Au8AgZn6 (space group R-3), (0001) surface, 10.6 Å film by r2SCAN+SOC → density of states within about 0.2 eV of the Fermi energy 0.289 states/eV per atom
cubic inverse perovskite Ba3SnN, Ge on the Sn site, on 1 of 8 sublattice sites by rev-vdW-DF2 → substitution energy 0.50 eV
Hf2V3Rh (space group R-3m, no. 166), neutral Rh-on-vanadium antisite, 24-atom host supercell by r²SCAN → density of states within about 0.4 eV of the Fermi energy 0.833 states/eV per atom
SrGa2Se2Te2 (space group Cccm), neutral Sr-on-Te antisite, 28-atom cell, from the pure elements by r2SCAN-L (remark: doubtful: it includes the strain energy of another functional's geometry) → energy of formation 0.93 eV
SrPdSb (space group P63/mmc), (11-20) surface, 11.2 Å film by HSE06 (remark: doubtful: it includes the strain energy of another functional's geometry) → surface energy per unit area 0.92 J/m2
Au4Ag4GaSn (space group C2) by PET-MAD-S 1.6 (machine-learned potential) → ΔH_f -0.04 eV atom⁻¹
TiCu2Al (space group P4mm, no. 99), neutral Ti vacancy defect (site 2 of 3), 48-atom host supercell by vdW-DF2 → density of states within about 0.4 eV of the Fermi energy 0.603 states/eV per atom
CaAg6Al6 (space group C2/m, no. 12), neutral Ag vacancy defect (site 2 of 3), 26 atoms per supercell, pure elements as reference by LDA (remark: doubtful: it includes the strain energy of another functional's geometry) → energy of formation 1.11 eV